{"formula": "oxygen on Zr(0001), after 1 L of O2 at 300 K", "xc": "PET-MAD (a learned potential)", "differential O adsorption energy at the final coverage [eV]": -6.76, "average E_ads of O [eV]": -7.02}
{"formula": "O on Ru(0001) exposed to 1 L O₂ at 350 K", "xc": "BEEF-vdW (VASP)", "differential O adsorption energy at the final coverage [eV]": -2.68, "average E_ads of O [eV]": -2.69}